Within r2SCAN, Th2Cu2In [P4/mbm, tetragonal] is found to have a formation energy of -0.30 eV/atom.

K4GeSe4 [P-43n, cubic] was studied in r2SCAN+rVV10, where its formation energy equals -1.19 eV/atom.

Within OFR2, WNiP [P-62m] is found to have a formation energy of -0.33 eV/atom.

Within r2SCAN, Sr3Sn2O7 [I4/mmm, tetragonal] is found to have a formation energy of -2.56 eV/atom.